Within r2SCAN meta-GGA, PdSb (space group F-43m) is found to have a crystal density of 7.170 g/cc, an average nearest-neighbor distance of 2.579 angstrom, a lattice parameter a of 5.957 angstrom and a shortest interatomic distance involving Pd of 2.579 angstrom. As measured, PdSb (sudburyite, P63/mmc) has a density of 9.41 g/cm³ (calculated from X-ray cell). CuTlO₂ (space group R-3m) was studied in PET-OMat-S (machine-learned potential), where its atomic volume equals 12.7 Å³/atom. TaSiC2 (space group P63mc) was studied in PET-MAD-S 1.6 (machine-learned potential), where its formation energy per atom equals -0.04 eV/atom. Within HSE06 hybrid DFT, Cs₂Pb₂Cl₃I₃ (space group P-4m2) is found to have a calculated E_g^dir of 2.599 eV. Within PBE+U, Ag₂CrSnO₅ (space group P1) is found to have a lattice parameter a of 5.696 angstrom, a b-axis lattice constant of 6.733 angstrom and a cell length c of 7.018 angstrom. Within GLLB-SC, HfGeSi₂O₈ (space group P3m1) is found to have a harmonic mean of the directional hole effective masses of 2.645 mₑ. SrO (space group P6₃/mmc) (initial space group P63/mmc) was studied in DFT-LDA, where its energy difference ΔE vs. the rock salt (B1) structure equals 94.11 meV/atom. In₃Ga₂P₅ (space group I-4m2) (+2.4% axial strain in the [100] direction) was studied in HSE03, where its calculated E_g^dir equals 1.238 eV.